Computed values

tungsten mononitride (Pm-3m, cubic), B_i defect, B2H6/H2 atmosphere at 1 bar per gas, in the absence of compound formation by RPBE on rescaled r²SCAN geometries (remark: not checked against measurements; beyond the dilute limit, so only a formal value) -> log10 of the solubility in B atoms per host atom (100 °C) 6.9, log10 of the solubility in B atoms per host atom (400 °C) 5.7, log10 of the solubility in B atoms per host atom (800 °C) 5.2
TiAlN2 (I41/amd, tetragonal), B_i defect, B2H6/H2 atmosphere at 1 bar per gas, in the absence of compound formation by RPBE on rescaled r²SCAN geometries (remark: not checked against measurements) -> log10 of the solubility in B atoms per host atom (100 °C) -63.2, log10 of the solubility in B atoms per host atom (400 °C) -32.7, log10 of the solubility in B atoms per host atom (800 °C) -18.6